When ordered Cd$_{0.25}$Zn$_{0.75}$S$_{0.75}$Se$_{0.25}$ (Cm, #8) is calculated with PET-OMAD-S+D3(BJ) (machine-learned potential), the shear modulus (Hill average) is 26.18 GPa, the Young's modulus (Hill average) is 70.13 GPa, the Poisson's ratio (Hill average) is 0.340, the longitudinal speed of sound in a polycrystal is 4.712 km/s, the transverse speed of sound in a polycrystal is 2.322 km/s and the elastic Debye temperature is 282.8 K.

When Pb6SSeTe4 (#8) is calculated with DFT-r2SCAN (remark: doubtful), the mean electron mass is 0.17 electron masses.

We ran TM on SrHgAs (P$\bar{6}$m2, #187) and found that its volume is 27 Å³ per atom.

When C$_{5}$N$_{4}$ (R3c, #161) is calculated with PET-MAD-S 1.6+D3(BJ) (machine-learned potential), the shear modulus (Hill average) is 8.00 GPa, the Young's modulus (Hill average) is 17.17 GPa, the elastic constant C11 is 16.50 GPa, the elastic constant C12 is -0.10 GPa, the elastic constant C13 is 1.13 GPa and the elastic constant C33 is 24.49 GPa.

We ran DFT-HSE06 on Pd$_{3}$Zn (Cmmm, #65) (keeping the Pd$_{3}$Au lattice) and found that its calculated band gap is 0.0 eV.

We ran DFT-r2SCAN on Mg2Co2Ga3 (C2/m) and found that its density of states within about 0.2 eV of the Fermi level is 0.552 states/eV per atom.

When TaMoN2 (Pmma) is calculated with DFT-PBEsol (remark: without LO-TO splitting), the top optical phonon is 659 cm⁻¹.

We ran MN15 on Mg$_{2}$PbZn$_{2}$Te$_{5}$ (I$\bar{4}$m2, #119) and found that its calculated band gap is 2.7 eV.

We ran PET-OMAD-S (machine-learned potential) on LuPt2Al (Fm-3m) and found that its volume is 17 Å³ per atom.

We ran DFT-PBEsol on HfZr2Pt4Ge2Si2 (Immm) and found that its bulk modulus is 194 GPa.

When CrRhPtPd (P4mm, #99) is calculated with DFT-PBEsol, the energy of formation is -0.2 eV per atom.

We ran MN12-SX on C$_{2}$N$_{2}$S$_{2}$ (P2$_{1}$2$_{1}$2$_{1}$, #19) (keeping the C$_{2}$N$_{2}$Se$_{2}$ lattice) and found that its calculated smallest direct gap is 4.299 eV.

We ran v2-sregTM on Ni$_{6}$ZnGe (P$\bar{6}$m2, #187) (keeping the Ni$_{6}$ZnSn lattice) and found that its net moment is 0.2 μB per atom.

When CaCoNiGe$_{2}$ (P4$_{2}$/mmc, #131) is calculated with MACE-MPA-0 (machine-learned potential), the volume is 17 Å³ per atom.

When TaSn$_{2}$S$_{4}$Se$_{2}$ (C2/m, #12) is calculated with DFT-HSE06, the calculated band gap is 0.0 eV.

We ran DFT-PBEsol on Au$_{4}$MnS$_{4}$ (I$\bar{4}$2m, #121) (remark: without LO-TO splitting) and found that its top optical phonon is 269 cm⁻¹.

When Cu$_{2}$HgSnS$_{4}$ (I$\bar{4}$2m, #121) is calculated with WC, the volume is 21 Å³ per atom.

When Mg$_{7}$Sn (Fm$\bar{3}$m, #225) (biaxial ε$_{∥}$ = +3%, (001) plane) is calculated with PET-MAD-S 1.6 (machine-learned potential), the volume is 23 Å³ per atom.

We ran r2SCAN+rVV10 on FrCsMnF$_{5}$ (Pmmm, #47) (remark: doubtful) and found that its mean electron mass is 7.56 electron masses.

When Na$_{3}$TeF (Pm$\bar{3}$m, #221) ((001) in-plane biaxial strain of +1.5%, no out-of-plane cell relaxation) is calculated with PBEsol+D3(BJ), the hole mass (harmonic mean over directions) is 0.750 m_e, the energy relative to the unstrained cell is 1.831 meV/atom and the mean in-plane stress, positive in tension is 1.304 GPa.

We ran DFT-PBEsol on ordered AlAs$_{0.8}$Sb$_{0.2}$ (Imm2, #44) (biaxial ε$_{∥}$ = +2.4%, (001) plane) and found that its calculated smallest direct gap is 0.908 eV.

When Cu$_{2}$SnS$_{2}$Te (Imm2, #44) is calculated with PBEsol+D3(BJ)-ATM, the energy of formation is -0.3 eV per atom.

When HfPt2S2Se4 (P3m1) (-2.4% biaxial strain in the (0001) plane) is calculated with sX-LDA, the calculated smallest direct gap is 1.378 eV.

When Cu2Al (I4/mmm) is calculated with SevenNet-l3i5 (machine-learned potential), the elastic constant C11 is 112.3 GPa, the elastic constant C12 is 136.5 GPa, the elastic constant C13 is 116.1 GPa, the elastic constant C33 is 180.2 GPa and the elastic constant C44 is 56.74 GPa.